DFT results

DFT (r2SCAN) gives hydrogen interstitial in melt-quenched amorphous InGaZnO4 (3 K/ps) (defect charge -1, hydroxyl bridging Ga and In via its O, with bonds of 1.97 and 2.19 Å respectively, H to next O 2.08 Å) (remark: a learned potential made the glass; this method's wavenumbers just missed their lab check) an ω(O-H), harmonic stretch of 3651 1/cm, a d_O-H of 0.969 Å and a H Bader charge of 0.58 e.